HSE predicts that the (11-20) surface of K4MgCdSn2 (space group P-6m2) (7.8 Å film) has a calculated band gap of 0.2 eV.
r2SCAN+rVV10 predicts that TlTaOBr4 (space group C2) has a calculated band gap of 1.7 eV.
HISS+SOC gives the (100) surface of KAuCl2 (space group C2/m) (16.3 Å film) a calculated band gap of 5.4 eV.
GGA-PBEsol gives CdZn3Se2Te2 (space group R3m) a calculated band gap of 0.5 eV.
HSE06+D3(BJ) gives Sr2SI2 (space group C2/m) a calculated band gap of 3.9 eV.
HSE gives a (010) thin film of Ca2AlSi (~11 Å thick, indexed on the ordered crystal's axes, outermost Ca replaced by Li) a calculated band gap of 0.0 eV.
HSE12 gives Ga2AlAsSb2 (space group P1) a calculated band gap of 1.2 eV.
HISS gives the (100) surface of W2Al5 (space group P4/mbm) (13.7 Å film) a calculated band gap of 0.0 eV.
HSE predicts that the (110) surface of ZrAuIn (space group F-43m) (20.4 Å film) has a calculated band gap of 0.0 eV.
mBEEF gives a (010) thin film of Hf2CuGe (ca. 8 Å thick, in the ordered crystal's own setting) a calculated band gap of 0.0 eV.
HSE predicts that ErAuSn (space group P6_3mc) has a calculated band gap of 0.0 eV.
r2SCAN+rVV10+SOC predicts that the (0001) surface of TiW3 (space group R-3m) (5.5 Å film) has a calculated band gap of 0.0 eV.
BEEF-vdW gives LaTeSe2O (space group P4/nmm) a calculated band gap of 0.0 eV.
HSEsol predicts that an ordered Hg0.5Zn0.5S(010) slab (space group Pmc2_1) (t_film = 13.8 Å) has a calculated band gap of 1.9 eV.
HSEsol predicts that Hf6ZrTi2 (space group P6/mmm) has a calculated band gap of 0.0 eV.
r2SCAN+SOC gives an Ag4Zn2Ga5(110) slab (space group C2/m) (t_film = 8.7 Å) a calculated band gap of 0.0 eV.
HSEsol gives a (0001) thin film of Ge3N4 (about 8 Å thick, with phosphorus in place of the outermost nitrogen) a calculated band gap of 2.1 eV.
BEEF-vdW predicts that a SrMg2InSn(100) slab (space group I4mm) (t_film = 11.7 Å) has a calculated band gap of 0.0 eV.
HSE predicts that a Ba2EuReO6(110) slab (space group Fm-3m) (t_film = 6.0 Å) (remark: not the ground state; doubtful) has a calculated band gap of 1.2 eV.
HSE03 gives a CaMgAl(10-10) slab (space group P-62m) (t_film = 6.8 Å) a calculated band gap of 0.0 eV.
HSE predicts that Sr4As3PF4 (space group Cm) has a calculated band gap of 0.0 eV.
r²SCAN gives an YNi2Sb2(100) slab (space group P4/nmm) (t_film = 4.4 Å) a calculated band gap of 0.0 eV.
r²SCAN gives LaZnGe2 (space group Cmcm) a calculated band gap of 0.0 eV.
HSE gives the (110) surface of CaSc4Ni5 (space group P4/mmm) (9.0 Å film) a calculated band gap of 0.0 eV.
HSE gives a (110) film of ZrPd2In (about 7 Å thick, with Al for the outermost In) a calculated band gap of 0.0 eV.
HSE predicts that a SrAl2Te4(100) slab (space group I422) (t_film = 12.3 Å) has a calculated band gap of 2.6 eV.
WC gives a TaIr5(010) slab (space group Cmmm) (t_film = 17.4 Å) a calculated band gap of 0.0 eV.
r²SCAN gives LaAgSe2O8 (space group P-3m1) a calculated band gap of 2.6 eV.
HSE gives Al3BAsP3 (space group Cm) a calculated band gap of 1.8 eV.
HSE gives the (10-11) surface of Mg4Pt2Ag (space group R-3m) (11.5 Å film) a calculated band gap of 0.0 eV.
HSE predicts that Pt3In2Sb (space group Cmcm) has a calculated band gap of 0.0 eV.
HISS gives a CaCdPH(11-20) slab (space group P6_3mc) (t_film = 6.3 Å) a calculated band gap of 2.3 eV.